Crystal; Space group; Functional; Result
Fe3Ru; P4/mmm; DFT-r2SCAN; "mean Bader basin volume (Fe) 11.3 Å³; mean Bader basin volume (Ru) 15.8 Å³"
Li2BeCl4; I-42m; DFT-r2SCAN; "mean Bader basin volume (Li) 3.7 Å³; mean Bader basin volume (Be) 1.8 Å³; mean Bader basin volume (Cl) 35.1 Å³"
Pt6Zn8Ga; R-3; DFT-r2SCAN; "mean Bader basin volume (Pt) 21.0 Å³; mean Bader basin volume (Zn) 12.9 Å³; mean Bader basin volume (Ga) 12.2 Å³"
Ti6Ni5Cu; P-1; DFT-r2SCAN; "mean Bader basin volume (Ti) 10.4 Å³; mean Bader basin volume (Ni) 16.7 Å³; mean Bader basin volume (Cu) 16.3 Å³"
Zr3NbSe8; R-3m; r2SCAN+rVV10; "mean Bader basin volume (Zr) 13.2 Å³; mean Bader basin volume (Nb) 13.7 Å³; mean Bader basin volume (Se) 31.3 Å³"
NiGeS3; Amm2; r2SCAN+rVV10; "mean Bader basin volume (Ni) 14.6 Å³; mean Bader basin volume (Ge) 13.4 Å³; mean Bader basin volume (S) 27.7 Å³"
BaCuScTe2S; Cmcm; r2SCAN+rVV10; "mean Bader basin volume (Ba) 26.4 Å³; mean Bader basin volume (Cu) 14.2 Å³; mean Bader basin volume (Sc) 11.4 Å³; mean Bader basin volume (Te) 38.8 Å³; mean Bader basin volume (S) 26.3 Å³"
Fe8RhS8; Fmmm; DFT-r2SCAN; "mean Bader basin volume (Fe) 11.5 Å³; mean Bader basin volume (Rh) 15.9 Å³; mean Bader basin volume (S) 21.6 Å³"
KHgSbTe3; Cmc21; r2SCAN+rVV10; "mean Bader basin volume (K) 22.4 Å³; mean Bader basin volume (Hg) 26.5 Å³; mean Bader basin volume (Sb) 25.1 Å³; mean Bader basin volume (Te) 41.9 Å³"
CaCoSi4O10; Ccce; r2SCAN+U; "mean Bader basin volume (Ca) 12.1 Å³; mean Bader basin volume (Co) 13.7 Å³; mean Bader basin volume (Si) 2.7 Å³; mean Bader basin volume (O) 16.8 Å³"
Ca4LuO(BO3)3 (lutetium calcium oxyborate); Cm; DFT-r2SCAN; "mean Bader basin volume (Ca) 11.7 Å³; mean Bader basin volume (Lu) 12.4 Å³; mean Bader basin volume (B) 1.6 Å³; mean Bader basin volume (O) 15.5 Å³"
MnNpBr5; C2/c; r2SCAN+U; "mean Bader basin volume (Mn) 15.4 Å³; mean Bader basin volume (Np) 22.4 Å³; mean Bader basin volume (Br) 42.8 Å³"
CsSc3(SeO3)2F6; P-3m1; DFT-r2SCAN; "mean Bader basin volume (Cs) 37.7 Å³; mean Bader basin volume (Sc) 8.3 Å³; mean Bader basin volume (Se) 16.5 Å³; mean Bader basin volume (O) 17.2 Å³; mean Bader basin volume (F) 16.0 Å³"
FeAuSn2; P-3m1; DFT-r2SCAN; "mean Bader basin volume (Fe) 13.6 Å³; mean Bader basin volume (Au) 24.3 Å³; mean Bader basin volume (Sn) 22.4 Å³"
KNa2P; Pmmn; r2SCAN+rVV10; "mean Bader basin volume (K) 26.1 Å³; mean Bader basin volume (Na) 12.2 Å³; mean Bader basin volume (P) 59.4 Å³"
Cd2SnO4; Pbam; DFT-r2SCAN; "mean Bader basin volume (Cd) 14.2 Å³; mean Bader basin volume (Sn) 10.1 Å³; mean Bader basin volume (O) 12.6 Å³"
Sc7Ni3; P63mc; DFT-r2SCAN; "mean Bader basin volume (Sc) 15.5 Å³; mean Bader basin volume (Ni) 30.2 Å³"
YMgRh2; P4/mmm; DFT-r2SCAN; "mean Bader basin volume (Y) 13.5 Å³; mean Bader basin volume (Mg) 5.7 Å³; mean Bader basin volume (Rh) 25.1 Å³"
Ca2(Se2O5)(SeO3); P-1; DFT-r2SCAN; "mean Bader basin volume (Ca) 11.8 Å³; mean Bader basin volume (Se) 16.5 Å³; mean Bader basin volume (O) 15.3 Å³"
C2H5N4O3PZn; P21/c; r2SCAN+rVV10; "mean Bader basin volume (Zn) 11.0 Å³; mean Bader basin volume (C) 5.5 Å³; mean Bader basin volume (P) 3.7 Å³; mean Bader basin volume (O) 16.7 Å³; mean Bader basin volume (N) 18.2 Å³; mean Bader basin volume (H) 4.1 Å³"
TiFeIr4Zn2; P4/mmm; DFT-r2SCAN; "mean Bader basin volume (Ti) 8.3 Å³; mean Bader basin volume (Fe) 9.3 Å³; mean Bader basin volume (Ir) 18.2 Å³; mean Bader basin volume (Zn) 9.7 Å³"
La2Au3Zn4Sn; P-4m2; DFT-r2SCAN; "mean Bader basin volume (La) 23.0 Å³; mean Bader basin volume (Au) 26.4 Å³; mean Bader basin volume (Zn) 15.5 Å³; mean Bader basin volume (Sn) 24.1 Å³"
Pd12CuAu3; P4/mmm; DFT-r2SCAN; "mean Bader basin volume (Pd) 15.1 Å³; mean Bader basin volume (Cu) 11.2 Å³; mean Bader basin volume (Au) 17.1 Å³"
NbRuRhIr; Pmmm; DFT-r2SCAN; "mean Bader basin volume (Nb) 11.6 Å³; mean Bader basin volume (Ru) 14.7 Å³; mean Bader basin volume (Rh) 14.8 Å³; mean Bader basin volume (Ir) 17.2 Å³"
Sr2Pd3Ga4Al; P-4m2; DFT-r2SCAN; "mean Bader basin volume (Sr) 18.5 Å³; mean Bader basin volume (Pd) 24.0 Å³; mean Bader basin volume (Ga) 19.7 Å³; mean Bader basin volume (Al) 13.5 Å³"
Rb3Cu2MnBr8; P-3m1; r2SCAN+U+rVV10; "mean Bader basin volume (Rb) 29.6 Å³; mean Bader basin volume (Cu) 15.0 Å³; mean Bader basin volume (Mn) 11.8 Å³; mean Bader basin volume (Br) 38.8 Å³"
Sr3LaTe4; Cmmm; r2SCAN+rVV10; "mean Bader basin volume (Sr) 20.4 Å³; mean Bader basin volume (La) 25.1 Å³; mean Bader basin volume (Te) 50.0 Å³"
La5PdAg2; Pbam; DFT-r2SCAN; "mean Bader basin volume (La) 27.4 Å³; mean Bader basin volume (Pd) 33.2 Å³; mean Bader basin volume (Ag) 34.0 Å³"
La3Pt8Ag; R3m; DFT-r2SCAN; "mean Bader basin volume (La) 19.2 Å³; mean Bader basin volume (Pt) 19.5 Å³; mean Bader basin volume (Ag) 18.6 Å³"
Ba5Ag2Au; C2/c; DFT-r2SCAN; "mean Bader basin volume (Ba) 39.5 Å³; mean Bader basin volume (Ag) 54.0 Å³; mean Bader basin volume (Au) 46.5 Å³"
Ta6PtSb; Pm-3; DFT-r2SCAN; "mean Bader basin volume (Ta) 16.3 Å³; mean Bader basin volume (Pt) 22.9 Å³; mean Bader basin volume (Sb) 22.1 Å³"
orthorhombic perovskite praseodymium indate; -; DFT-r2SCAN; "mean Bader basin volume (Pr) 17.1 Å³; mean Bader basin volume (In) 11.3 Å³; mean Bader basin volume (O) 13.7 Å³"